Calculated properties

Task: estimate the BEEF-vdW on rescaled rev-vdW-DF2 geometries result for Sb substituted for one Si atom 0.6 Å below the Si-terminated hexagonal MoSi₂(101̄1) surface (remark: the same calculation in rev-vdW-DF2 missed its lab check on pure metals).
Answer: substitution energy (Sb taken from gaseous SbH3 minus 3/2 H2, Si returned to solid Si) -1.72 eV and segregation energy (from the like site 4.5 Å deep, negative if this site is favored) -2.60 eV

Task: estimate the BEEF-vdW on rescaled rev-vdW-DF2 geometries result for Mg in place of one N atom 2.4 Å below the N-terminated ε-TaN(10-11) surface (Mg relaxes off the site) (remark: the same calculation in rev-vdW-DF2 missed its lab check on pure metals; metastable, as the impurity lies over 1 eV lower away from the site).
Answer: substitution energy (Mg taken from solid Mg, N returned to gaseous NH3 minus 3/2 H2) 7.91 eV